{"formula": "Co(0001) slab, initially bare, with Cl surface coverage of 14.3 atoms per square nanometre", "case": "cell area 0.63 nm²", "xc": "r²SCAN+rVV10", "remark": "a rebuilt layer, which a real surface needn't reach; from a provisional projection", "mean ICOHP of the intact back bonds to Co before the modification (surface Co bonded to 1 Cl of the added atoms) [eV]": -1.26, "mean ICOHP of the intact back bonds to Co after the modification (surface Co bonded to 1 Cl of the added atoms) [eV]": -1.20}